half-Heusler VFeSb | r2SCAN | modulus of elasticity in shear 44 GPa | elastic modulus 108 GPa
tetragonal Cu2AlBO4 (#82) | AFQMC on the volume (with the RPA's size correction and r²SCAN's curve) | B_AFQMC 183.1 GPa | V0 (AFQMC) 9.47 A^3/atom
tetragonal Hf4NiGa (#124), (211) facet | r2SCAN | surface energy σ 1.94 J m⁻²
δ-yttrium sulfide | HSE06 | calculated Eg 2.35 eV; vs measured: band gap = 2.58 eV (monoclinic)